First-principles data

compound & symmetry & case & method & remark & result \\
\hline
hexagonal BN & - & N–vacancy defect pair (N_B–V_B), at the measured lattice, charge 0, spin 1/2, about Cs symmetry, nucleus: N with 2 B at 1.39 Å, with the most spin & HSE & - & net p-electron spin within the atom's projector augmented-wave sphere 0.356 electrons \\
Zn impurity at the hcp Ru (112̄4)[11̄00] symmetric tilt GB & - & 1.55 solute atoms per nm² & RPBE & the same calculation in r2SCAN missed its lab check & energy change on moving the solute from its most stable bulk Ru site to the most stable segregation site (negative if bound) -0.74 eV \\
a-Ga-Zn-O (cation ratio Ga:Zn = 1:2) & - & Ga atom (bonded to 5 O; to 4 O without the defect; 2.52 Å from the defect) at interstitial H (charge -1; as a hydroxyl; nearest metals Ga at 2.3 Å, Ga at 2.5 Å, Ga at 2.5 Å, Zn at 3.0 Å and Zn at 3.5 Å) & r²SCAN & such values missed their lab check; a learned potential made the glass; metals trap two of the electrons, and in HSE06 such forms are almost never as stable as charge +1 & gallium-71 quadrupolar coupling C_Q 20.3 MHz; quadrupolar asymmetry 0.87 \\
amorphous indium gallium zinc oxide with an atomic ratio of In:Ga:Zn = 2:1:3 & - & O atom (bonded to 1 In and 3 Zn; 2.49 Å from the defect) at an O vacancy holding two H (charge 0; as two H on metals; the missing O was bonded to 3 In and 1 Zn; nearest metals In at 2.0 Å, Zn at 2.3 Å, In at 2.5 Å, In at 2.5 Å and Zn at 2.6 Å) & r²SCAN & not checked against measurements; a learned potential made the glass; with the core hole its sign may differ & initial-state chemical shift of the O 1s binding energy from its mean in the defect-free film -0.44 eV; defect-induced initial-state shift in the O 1s binding energy of the same atom 0.07 eV \\
hexagonal La2O3 & P-3m1 & Be migration by the vacancy mechanism, path: the lowest for long-range travel within one plane, on La's site, paired with a vacancy of La, charge -4 & GGA-PBEsol & the pair may not be bound; not checked against measurements & migration barrier 0.85 eV \\
reaction AlH2(acac)* → AlH(acac)* + H* on Al/Ru-terminated RuAl(110) & - & acac: acetylacetonate & rev-vdW-DF2 & - & TS Al···H distance (bond cleavage) 2.46 Å; ν_imag of the transition state (magnitude, slab frozen) 399 cm-1; transition-state net Bader charge of the adsorbate 0.62 e; ΔE_ZPE‡ for the forward reaction -0.05 eV \\
amorphous H₁₂Si₁₀₈ (a-Si:H, 10 at.% H) & - & reaction Si-Si + HCl → Si-Cl + H-Si of one molecule with one Si-Si bond, at one 2.29 Å bond picked for a low transition state, with the attacked Si bonded to 4 Si, and the leaving Si to 4 Si at angles of 62°, 111° and 138° to the bond & r2SCAN+rVV10 & a learned potential made the glass; other bonds change too; some cells of the glass have a lower form; the attacked bond doesn't fully break & ZPE correction to the reaction energy (from the gas-phase molecule and pristine glass) 0.05 eV \\
free-standing (101) slab of tetragonal (P42/nmc) Hf₀.₅Zr₀.₅O₂ with 5 cation layers & - & indexed on a 3.6 × 3.6 × 5.2 Å cell, Hf and Zr in alternate planes, with 4 × (O added as a peroxide) on each face per 45 Å² cell & one-shot HSE06 on r2SCAN+rVV10 orbitals and geometries & not checked against measurements; it may have no barrier to the lower form; only metastable & surface energy σ (mean of both faces, relative to the crystal and free O2 at 0 K) 2.1 J m⁻²; total energy referenced to the bulk monoclinic (P21/c) crystal and isolated O₂ molecules at T = 0 K 725.4 meV per cation \\
SiHI₂ on the Si-terminated TiSi₂(111) slab (Strukturbericht C54, initial Br adatom density 8.8 per nm²) & - & 1.36 nm² cell & RPBE//rev-vdW-DF2 & the same calculation in rev-vdW-DF2 missed its lab check on clean surfaces; the surface itself rearranges; the layer rearranges into a lower form than its reference; an adsorbed state may be short-lived; the layer has a lower arrangement that the search missed; the search may have missed a lower arrangement of the layer; may include a further rebuilding of the surface; the layer is metastable & formation energy referenced to gas-phase HI, SiH₄ and H₂ 0.62 eV; adsorption energy relative to that on the clean surface (positive = destabilized) 2.09 eV \\
reaction Ir(EtCp)(cod)* → Ir(cyclo[CCH2CH2CHCHCH2CH2CH])(EtCp)* + H* on Ir(211) & - & cod: 1,5-cyclooctadiene & harmonic transition-state theory on r2SCAN+rVV10//rev-vdW-DF2 & the same calculation in rev-vdW-DF2 missed its lab check on barriers; an adsorbate's ring lies on the surface, and has nearly left its metal & lg(k_fwd/s⁻¹) at 200 °C 11.7; lg(k_fwd/s⁻¹) at 300 °C 12.1; lg(k_fwd/s⁻¹) at 400 °C 12.3; log₁₀(k_−1/s⁻¹), reverse step, per site with θ = 1 for each reacting adsorbate, T = 300 °C -5.2 \\
Zn and Hf co-doped wurtzite AlN (8.33% and 8.33% of cation sites, respectively) & - & (0001) film at -3% biaxial strain, one quasi-random Al40Zn4Hf4N48 cell, uniform polarization reversal through the layered hexagonal structure & HSE06 on r2SCAN+rVV10 geometries & - & calculated bandgap (at the transition state) 3.4 eV \\
orthorhombic Si₂ON₂ & Cmc2₁ & Al in an interstitial position (Alᵢ) & r2SCAN with HSE06 band edges & a lower state may be missing; the guest may have taken a host atom's site; the host's gap may be too narrow & E(+/0) - E_VBM 3.77 eV; E_CBM - E(+/0) 2.84 eV \\
a-In-Zn-O (cation ratio In:Zn = 1:3) & - & O atom (bonded to 1 In and 3 Zn; 3.99 Å from the defect) at an O vacancy with one H 3.4 Å away (charge -1; as H on metal; the missing O was bonded to 3 In and 1 Zn; the metals nearest to the vacant site are In at 1.7 Å, Zn at 2.0 Å, Zn at 2.2 Å, Zn at 2.7 Å and Zn at 3.0 Å) & LAK on r2SCAN geometries & such values missed their lab check; a learned potential made the glass; it may ionize in a larger cell; metals trap two of the electrons, and in HSE06 such forms are almost never as stable as charge +1; the sign means little, as η is near 1 & nuclear quadrupole coupling constant C_Q of ¹⁷O -1.26 MHz \\
cubic ordered In₀.₂₅Al₀.₇₅As & P4̄3m & Ni incorporated on the Al sublattice (Ni_Al), an ordered alloy & r²SCAN & - & no. of unpaired e⁻ (charge 0) 3; no. of unpaired e⁻ (charge -1) 2; no. of unpaired e⁻ (charge -2) 1; Ni local moment for q = 0 (PAW sphere) 1.33 μB; Ni local moment for q = -1 (PAW sphere) 1.23 μB; Ni local moment for q = -2 (PAW sphere) 0.77 μB \\
single sodium adatom on the chlorine-terminated (111) surface of silicon (one chlorine atom per top-layer atom) & - & - & r2SCAN+rVV10 & may depend on the cell and k-mesh & nearest-neighbor Cl distance at the saddle point of the minimum-barrier hop 2.54 Å; perpendicular height at the transition state for the most favourable hop, referenced to the clean surface's highest atom 1.05 Å; abs(μ_spin) on the adatom (Hirshfeld, easiest-hop saddle) 0.00 μB \\
amorphous phase of GeSe & - & reaction Ge-Se + HF → Ge-F + H-Se of one molecule with one Ge-Se bond, at one 2.4 Å bond picked as typical, with the attacked Ge bonded to 4 Se, and the leaving Se to 2 Ge at an angle of 98° to the bond & PBE0-D3(BJ) on r2SCAN+rVV10 geometries & a learned potential made the glass & calculated band gap at Γ of the host cell before the molecule is added 1.92 eV; calculated zone-center band gap of the supercell with the intact molecule next to the reaction site 1.97 eV; calculated supercell band gap at Γ in the product state 1.84 eV \\
reaction SiH₃Cl* → SiH₃* + Cl* on Si-terminated IrSi(011) (axes b < a < c) precovered with 5.1 F per nm² & - & 1.57 nm² cell & harmonic transition-state theory on RPBE//rev-vdW-DF2 & it may split as it lands; the reactant is unbound in this method, so this means little & lg(k_fwd/s⁻¹) at 200 °C -9.9; lg(k_fwd/s⁻¹) at 300 °C -6.0; lg(k_fwd/s⁻¹) at 400 °C -3.3 \\
clean Ge(001) 2×1 & - & reaction AsCl3(g) → AsCl2* + Cl* (dissociative adsorption; the two halves go to the two atoms of one dimer) at whichever two nearby dimer atoms give the lowest path (bare Ge and bare Ge), 2.56 nm² cell & r2SCAN+rVV10 & - & As–Ge distance for the bond formed in the reaction, in the product 2.48 Å; Cl–Ge distance for the bond formed in the reaction, in the product 2.21 Å \\
bixbyite In2O3 & Ia-3 & Mo on In's site next to N on O's site, charge +2, C1 symmetry, local vibrational mode: the highest of 4 found about its light atoms, mainly a stretch of Mo-N & PBEsol at r2SCAN's lattice & its lab check passed, but had no case like this & harmonic frequency ω 889 cm-1 \\
reaction Sc(Me-amd)Cp2* → ScCp2* + Me-amd* on Al/Sc-terminated Al3Sc(111) precovered with 6.9 CH3 per nm² & - & 2.03 nm² cell, Me-amd: N,N'-dimethylacetamidinate & RPBE//rev-vdW-DF2 & the layer rearranges into a higher form than its reference, and a lower one may exist; DFT didn't follow the whole path & apparent activation barrier, referenced to the gas-phase reactant 4.71 eV \\
Ta & Im-3m & B migration by the interstitial mechanism, under 1 bar each of B2H6 and H2, as if the solution stayed dilute and no compound formed & r2SCAN+rVV10 + harmonic transition-state theory on rescaled r2SCAN geometries and vibrations & the same calculation in r2SCAN missed its lab check on diffusivities; beyond the dilute limit, so only a formal value & log10 permeability in atoms/(m·s) at 100 °C 16.9; log10 permeability in atoms/(m·s) at 400 °C 21.7; log10 permeability in atoms/(m·s) at 800 °C 24.1 \\
osmium adatom on tungsten (100) & - & - & r2SCAN+rVV10 & the slab's magnetism may be an artefact & shortest adatom–W bond length at the global-minimum site 2.51 Å; perpendicular height over the clean surface's highest atom, in the most favorable site 1.25 Å; q_Bader at the most stable adsorption site -1.07 e; adatom local spin magnetic moment, magnitude, by Hirshfeld analysis at the energetically most favorable site 0.09 μB \\
near-interface O vacancy in Al₂O₃/In₀.₅Ga₀.₅As(110) & - & 0.3 Å into the amorphous Al2O3 from interface 1, the upper (110) face of In0.5Ga0.5As against Al2O3, at a site bonded to 2 Al + 1 Ga, Fermi level at the VBM of In0.5Ga0.5As, against O2 molecules & r²SCAN & one site in one model; includes a wider rearrangement of the stack; not converged with the cell's size; not checked against measurements & formation energy for a defect charge of 0 3.96 eV \\
tetragonal P4mm PbZr₀.₅Ti₀.₅O₃(001) ferroelectric capacitor with Ir(001) electrodes under short-circuit boundary conditions & - & 16 cation planes thick, ending in (Zr,Ti)O2 below and PbO above, ordered alloy, fcc Ir strained to fit the film, abrupt single-domain model, polarized away from the top interface & PBEsol on r2SCAN+rVV10 geometries & not checked against measurements; a band edge is near the Fermi level in r2SCAN+rVV10, so carriers may spill into the film & out-of-plane internal field E_int in the film (positive if parallel to the polarization) -3.7 MV/cm \\